Calculations on Ge1 O6 Si1 Sn1 [P1, triclinic] (+0.8% isotropic strain within the (010) plane) with PBEsol yield a theoretical minimum direct energy gap of 3.039 eV.
With PBE, we obtain for Ba3 Hf1 O9 Ti2 [Cmmm, orthorhombic] an average volume per atom of 14 Å³/atom.
Calculations on Ga8PAs7 [Pm] with GFN1-xTB (tight binding) yield an average volume per atom of 24 Å³/atom.
Calculations on Zr2VRu3Si3 [Amm2] (+2% biaxial strain in the (001) plane, other dimensions held) with PBEsol yield a theoretical energy band gap of 0.0 eV.
Calculations on C1 N1 Nb1 Zr1 [P4mm, tetragonal] with MACE-MPA-0 (machine-learned potential) yield an average volume per atom of 12 Å³/atom.
With PBEsol, we obtain for Cu1 La1 S2 [P2₁/c, monoclinic] (-2% strain applied along the [010] axis) a longest center-to-vertex distance in the La coordination polyhedron of 3.462 Å and an average Poisson strain of 0.726 %.
Calculations on Ir1 O4 Ti1 [Cmmm, orthorhombic] (+5.4% shear deformation between [010] and [100]) with MACE-MPA-0 (machine-learned potential) yield an energy relative to the unstrained structure of 2.912 meV/atom and a shear stress of 1.534 GPa.
Calculations on VMo4Si10 [I4/mmm] (-1.6% uniaxial strain along [001]) with PBEsol yield an average Poisson strain of 0.307 %.
Calculations on hcp Li [P63/mmc] (-1% uniaxial strain along [11-20]) with optB88-vdW (remark: without LO-TO splitting) yield a maximum zone-center phonon frequency (no LO-TO splitting) of 319 cm^-1.
With rev-vdW-DF2, we obtain for SnGeO4 [P-3m1] an average volume per atom of 12 Å³/atom.
Calculations on zinc-blende AlP [F-43m] (-1.6% biaxial strain in the (111) plane) with MACE-MPA-0 (machine-learned potential) yield an energy relative to the unstrained structure of 6.768 meV/atom and a mean in-plane stress σ∥ (positive = tensile) of -3.331 GPa.
With HSE06@PBE, we obtain for LaYAl2S6 [R32] (+2.4% biaxial strain in the (0001) plane, other dimensions held) a theoretical minimum direct energy gap of 2.342 eV.
With r2SCAN, we obtain for Hf1 O8 Ti2 W1 [Pmm2, orthorhombic] (+0.75% isotropic strain within the (001) plane) a D(E) averaged from about 0.4 eV below to about 0.4 eV above EF of 0.139 states/eV per atom.
Calculations on Hf1 O4 Sn1 [P4̄m2, tetragonal] with r2SCAN yield a theoretical minimum direct energy gap of 2.497 eV.
With PW91, we obtain for Fe1 Ni3 [C2/m, monoclinic] a total magnetic moment per atom of 1.1 Bohr magnetons per atom. Measurements on Fe1 Ni3 (Cu3Au type, Pm-3m) find a saturation moment per atom of 1.2 μB (0 K, ordered state).
Calculations on O1 Pb1 [P4/nmm, tetragonal] (constrained to the SnO lattice) with LDA yield a wavenumber of the lowest-lying optical phonon at the Brillouin zone centre (negative if imaginary) of 100.6 cm^-1.